Task: estimate the PBEsol result for CuAgCd2Ga2Se6 [P1].
Answer: enthalpy of formation -0.45 eV per atom

Task: estimate the r2SCAN result for MoK2F5 [#123] (remark: not the ground state; doubtful: two programs disagree under PBEsol).
Answer: enthalpy of formation -2.80 eV per atom

Task: estimate the optB86b-vdW result for NiTi2B2 [#127].
Answer: enthalpy of formation -0.76 eV per atom

Task: estimate the r2SCAN result for TaLaN2O [#46].
Answer: enthalpy of formation -2.21 eV per atom